rhombohedral LiAgPdI$_6$ (#148) by r2SCAN+rVV10 -> calculated density 5.74 g cm⁻³, formation energy with respect to competing phases 8 meV atom⁻¹, atomisation energy per atom 2.44 eV/atom